Compound, Space group, Case, Functional, Result
Zr3IrCu2Al3, P-62m, at 12 GPa, LDA, electronic density of states near the Fermi level (within about 0.2 eV) 0.801 states/eV per atom
RuPd3Ge2Si2, P4mm, +0.75% biaxial strain in the (001) plane, MACE-MPA-0 (machine-learned potential), average volume per atom 14.9 Å3/atom
CH8N4O4S, P-1, at 0.5 GPa, DD-r2SCANH, calculated E_gap 9.50 eV
Pb3Zn4S7, Cm, -, HSE06, mean radius of the first coordination shell around the sulfur site 2.420 Å